DFT results

Within PET-OMAD-S (machine-learned potential), LaPtGaN (P4/nmm) is found to have a lowest optical phonon at the zone centre (negative if imaginary) of 56.31 cm⁻¹.